compound	space group	theory	remark	ΔEf [eV per atom]
Zr₃RhPd₂Al₃	P6̄2m	optB88-vdW	-	-0.81
CaLa₂Ga	P4mm	LDA	doubtful: it includes the strain energy of another functional's geometry	-0.19
Cd6ZnS7	R3m	r²SCAN	-	-0.83
BSiPN₄	R3	MS0	-	-0.93
Sn3STe3Se2	P1	LDA	-	-0.25
CuSnAsSe	R3m	r²SCAN	-	-0.23
Ti2TaNbRu4	P4/mmm	optPBE-vdW	-	-0.51
Hf2N	P-3m1	r²SCAN	-	-1.36
CaAu3Si	I4mm	HSE06	doubtful: it relaxed to a cell whose proportions differ from the given one's by over 8%	-0.48
MoV	Pm-3m	r2SCAN+rVV10	-	-0.13
BaSbO₂Cl	Cmcm	MACE-MPA-0 (machine-learned potential)	-	-2.25
YZrSb₂	R3̄m	r²SCAN	-	-1.06
ZrMoRu	I4mm	SOGGA	-	-0.06
Pd₂Zn₃	R3̄m	HSE06	-	-0.58
ZnFeSb	P4/nmm	optB86b-vdW	doubtful: it includes the strain energy of another functional's geometry	0.00
Ca₂ZnGa₃Al₄	P4̄m2	PET-OMAD-S (machine-learned potential)	-	-0.32
Ge5C3	R3m	MS0	-	0.51
Mg₃STe₂	Imm2	AM05	-	-0.95
Sr₃CdIn₂	P4/mmm	r2SCAN+D4	-	-0.46
Co3Ni2	C2/m	HSE06	doubtful: the cell isn't fully relaxed	-0.08
half-Heusler TiPtSn	F-43m	RPA@r2SCAN	-	-0.88
Mg₃Zn₃S₂Se₄	Cm	SevenNet-l3i5 (machine-learned potential)	-	-1.02
ZrMo2C	Cmmm	HSE06	doubtful: it includes the strain energy of another functional's geometry	-0.21
Ag3VTe4	P-43m	TM	-	-0.06
HgBeZnTe₃	P3m1	PBEsol	-	-0.24
InYTe2	R3m	vdW-DF2	-	-1.12
BaAu₂Te₂	P3̄m1	rev-vdW-DF2	-	-0.67
ordered Mg₀.₅Zn₀.₅Te	I4̄2d	PBEsol	-	-0.60
CsNbO3	R3m	PBEsol	-	-2.42
Mg₂Zn₃CdSe₆	P1	PBEsol	-	-0.82
NbPt	Amm2	AM05	doubtful: it includes the strain energy of another functional's geometry	-0.47
Zr2Ta2Cu	I4/mmm	HSE06	doubtful: it includes the strain energy of another functional's geometry	0.01